intermetallic Ti$_2$RuNi$_2$Al$_5$ (P4/mmm, tetragonal), Ga$_\text{Al}$ center (13-fold site), 1/20 substitution; DFT-r2SCAN; near-Fermi-level density of states (DOS, window half-width ≈ 0.4 eV): 0.565 states/eV per atom
ZrTi$_2$SiO$_8$ (100) (Cmmm, orthorhombic), film 9.5 angstroms in thickness; N12; E$_{vac}$ − E$_{CBM}$: 5.29 eV
intermetallic WRh$_3$ (C2/m, monoclinic), neutral Vac$_\text{Rh}$ center (site 2 of 3), cell size N$_{atoms}$ = 32; DFT-PBEsol; near-Fermi-level density of states (DOS, window half-width ≈ 0.4 eV): 0.746 states/eV per atom
potassium nickel fluoride K$_2$NiF$_4$ (I4/mmm, tetragonal), (001) facet, film 19.4 angstroms in thickness; DFT-PBEsol (remark: not the ground state); net magnetic moment μ: 0.29 Bohr magnetons per atom